Simulation summary

amorphous gallium zinc oxide with an atomic Ga:Zn ratio of 1:5, metal with a share of the trapped electrons at an O vacancy holding one H (charge -1; with two electrons trapped on metals) by HSE06 on r2SCAN geometries (remark: such values missed their lab check; a learned potential made the glass; some sites may ionize in a larger cell; some sites aren't minima in HSE06; most sites are probably less stable than at charge +1) -> ⁶⁷Zn quadrupole coupling constant magnitude C_Q averaged over the 19 sites where the ⁶⁷Zn bonds to 3 O 19.2 MHz
amorphous gallium zinc oxide with an atomic Ga:Zn ratio of 5:1, nearest metal to an H on metal at interstitial H (charge -1) by HSE06 on r2SCAN geometries (remark: such values missed their lab check; a learned potential made the glass; some sites include a lasting rearrangement of the glass; most sites probably have a lower form) -> magnitude of the ⁶⁷Zn quadrupole coupling constant C_Q, averaged over 6 sites where the metal is Zn 18.0 MHz, lower end of the range of ⁶⁷Zn C_Q magnitudes across 6 sites occupied by zinc 9.4 MHz, largest absolute ⁶⁷Zn NQCC (C_Q) of 6 sites with Zn in that position 25.6 MHz, 1σ spread in the magnitude of C_Q(⁶⁷Zn) across 6 Zn sites 5.5 MHz, mean abs(C_Q) of ⁷¹Ga for 26 sites with Ga as that atom 22.8 MHz, minimum magnitude of C_Q(⁷¹Ga) over 26 such Ga sites 5.2 MHz